r2SCAN with HSE06's shift run on amorphous Hf18.2Y12.5Zr9.7O29.8N29.8 (remark: a learned potential made the glass) finished: calculated Tauc optical gap = 3.23 eV, n at 633 nm = 2.454
r2SCAN+rVV10 run on amorphous Hf21.3Si6.5Y4.5La2.1O65.6 (remark: a learned potential made the glass) finished: density ρ = 7.421 g/cm³, E = 125 GPa, mean cationic coordination number ⟨CN⟩ = 6.00, mean bond distance = 2.106 Å, energy of formation = -3.61 eV atom⁻¹
r2SCAN+rVV10 run on amorphous Hf49Ta25Ti14Nb12 oxide (remark: a learned potential made the glass) finished: density ρ = 7.634 g/cm³, E = 112 GPa, mean cationic coordination number ⟨CN⟩ = 6.15, mean bond distance = 2.045 Å, energy of formation = -3.36 eV atom⁻¹
r2SCAN+rVV10 run on amorphous Ta11.3Nb10.3Al9.7O68.7 (remark: a learned potential made the glass) finished: density ρ = 5.240 g/cm³, E = 82.4 GPa, mean cationic coordination number ⟨CN⟩ = 5.17, mean bond distance = 1.912 Å, energy of formation = -2.99 eV atom⁻¹
DFT-r2SCAN run on amorphous cobalt-phosphorus (81 at.% Co and 19 at.% P) (remark: a learned potential made the glass) finished: density ρ = 8.163 g/cm³, mean number of nearest neighbours = 11.9, mean bond distance = 2.481 Å, energy of formation = -0.0839 eV atom⁻¹
DFT-r2SCAN run on amorphous Ta20.4Hf9.6O70.1 (remark: a learned potential made the glass) finished: static k value = 15.8
r2SCAN+rVV10 run on amorphous Ge27Sb26As15Se32 (remark: a learned potential made the glass) finished: density ρ = 5.233 g/cm³, E = 32.6 GPa, mean number of nearest neighbours = 3.00, mean bond distance = 2.577 Å, energy of formation = -0.0271 eV atom⁻¹
DFT-r2SCAN run on amorphous Si25.1Y9B3.4O50N12.5 (remark: a learned potential made the glass) finished: static k value = 8.10
DFT-HSE06 run on amorphous Si75La20Ti5 oxide (remark: a learned potential made the glass) finished: calculated band gap including tail states = 5.18 eV
r2SCAN+rVV10 run on amorphous SiB1.5 (mass density 2.282 g cm⁻³) (remark: a learned potential made the glass) finished: E = 169 GPa, mean number of nearest neighbours = 5.02, mean bond distance = 1.990 Å, energy of formation = 0.301 eV atom⁻¹, hydrostatic stress (compression positive) = -3.8 GPa
r2SCAN with HSE06's shift run on amorphous (Hf0.86Si0.14)O2 (remark: a learned potential made the glass) finished: calculated Tauc optical gap = 5.67 eV, n at 633 nm = 1.995
DFT-r2SCAN run on amorphous Si21.2Al15.8Sr4.6O34.5N24 (remark: a learned potential made the glass) finished: static k value = 8.26
r2SCAN+rVV10 run on amorphous Hf27.5Y11.8O36.4N24.3 (remark: a learned potential made the glass) finished: density ρ = 8.392 g/cm³, E = 139 GPa, mean cationic coordination number ⟨CN⟩ = 5.89, mean bond distance = 2.190 Å, energy of formation = -2.91 eV atom⁻¹
r2SCAN with HSE06's shift run on amorphous Ge40Te39Se21 (remark: a learned potential made the glass; this method failed a lab check: Tauc gap, between like materials) finished: calculated Tauc optical gap = 0.573 eV
r2SCAN with HSE06's shift run on amorphous Hf18Y7.3Zr5.5Si3.8O65.5 (remark: a learned potential made the glass) finished: calculated Tauc optical gap = 5.53 eV, n at 633 nm = 2.029
r2SCAN with HSE06's shift run on amorphous gallium-germanium-selenium (14 at.% Ga, 29 at.% Ge and 57 at.% Se) (remark: a learned potential made the glass) finished: n at 1550 nm = 2.891